H-terminated Ge(100)-(2×1) (one H per dimer atom) vs. a-SiO2 (4.1 OH/nm²), initial uptake of MoOCl4 with no inhibitor, precursor partial pressure 10 Pa
functional: transition-state theory on HSE06-D3(BJ)//r²SCAN+rVV10 (no better than guessing on published processes)
remark: r2SCAN+rVV10 missed its lab check on sticking probabilities; first steps on ideal surfaces, not a film's selectivity; one patch of a glass that a learned potential made; the limits are for a further step that takes 1 s or no time; the slab has a lower form; this approach missed its lab check on selectivity; uptake on H-terminated Ge may be too low
lower bound on log10 of the ratio of the uptake rate on H-terminated Ge to that on SiO2 at 250 °C: -0.8
log₁₀ of the H-terminated Ge to SiO2 uptake-rate ratio at 250 °C (upper limit): 0.3